| formula | space group | case | theory | reaction energy for loss of solid Te [eV per Te atom] | mass of tellurium liberated in step 1 relative to initial sample mass [%] |
|---|---|---|---|---|---|
| defect chalcopyrite CdIn2Te4 | I-4 | species: Te | r2SCAN+rVV10 | 0.53 | 15.0 |
| GaGeTe (gallium germanium telluride) | R-3m | - | r2SCAN+rVV10 | 0.78 | 23.6 |